hydroxyl-terminated monoclinic HfO2 (-111) (terminal OH: 2.3 nm⁻², bridging OH: 2.3 nm⁻², H2O: 2.3 nm⁻²), surface O atom (bonded to 2 Hf, and to C of the adsorbate; 1.0 Å below the adsorbate-free surface's top heavy atom) beside intact adsorbed hexafluoroacetylacetone (enol), 0.76 nm⁻² coverage
functional: r2SCAN+rVV10
remark: at best metastable, as a reacted form is lower; a bond of the surface opens
shortest O-Hf bond distance: 2.16 Å
length of the longest oxygen–hafnium bond: 2.20 Å
O–C(ads) bond length: 1.39 Å